With LDA, we obtain for Na2PtS2 (space group Immm) an average volume per atom of 19 A^3/atom.
Calculations on CaGa2O4 (space group Fd-3m) with PBEsol yield an electron band mass of 0.30 m0.
With rVV10, we obtain for SnAs2Se4 (space group R-3m) (remark: without LO-TO splitting) a highest Γ-point phonon frequency of 209 1/cm.
With PBEsol, we obtain for CsLiMgS2 (space group C2/m) a VRH shear modulus G of 18.21 GPa, a Hill Young's modulus EH of 45.62 GPa, a ν_VRH of 0.253, an aggregate compressional wave velocity VP of 4.209 km s⁻¹ and a polycrystalline transverse sound velocity of 2.421 km s⁻¹.
Calculations on Na4TlI5 (space group Immm) with r2SCAN yield a ΔHf of -1.4 eV/atom.
Calculations on CdMg2S2O (space group Cm) with r²SCAN+D3(BJ) (remark: doubtful: it includes the strain energy of another functional's geometry) yield a ΔHf of -1.6 eV/atom.
Calculations on RhAl5 (space group I4/mcm) with HSEsol yield a density of states within about 0.4 eV of the Fermi energy of 0.238 states/eV per atom.
Calculations on Zr2Pt2GaSb (space group I-42d) (+2.4% strain along the [110] axis, no transverse cell relaxation) with AM05 yield a calculated bandgap of 0.9 eV.
Calculations on InAl2P3 (space group Imm2) (at 2 GPa) with PET-OMAD-S (machine-learned potential) yield a mean phonon thermal conductivity κph at a temperature of 300 K of 26.67 W/mK and an orientation-averaged phonon thermal conductivity at 300 K for isotopically pure material of 26.72 W/mK.
With r2SCAN, we obtain for VRh (space group Cmmm) a bulk elastic modulus of 250 GPa.
Calculations on La2TaNbS8 (space group C2) with PBEsol+DMFT yield a largest paramagnetic-state d-shell local moment at long times of 0.073 μB and a maximum instantaneous local moment of a d shell of 1.629 μB.
Calculations on Ga6Se5S (space group P3m1) with HSE06+D3(BJ) yield an elastic constant C13 of 13.28 GPa, an elastic constant C33 of 45.51 GPa, an elastic constant C44 of 13.32 GPa and a ν_VRH of 0.238.